Simulation summary

FeB, (010)-oriented film, about 7 Å thick, with Mn for the outermost Fe | r²SCAN | theoretical Eg 0.00 eV
(11-20) trigonal MgZnTe₂ surface (space group P3m1, #156), 6.6 Å film | HSE06@PBE | theoretical Eg 2.98 eV
(11-20) trigonal MgZnSSe surface (space group P3m1, #156), 12.1 Å film | PBE0@PBE | theoretical Eg 4.05 eV
B1 GeC | WC | theoretical Eg 0.00 eV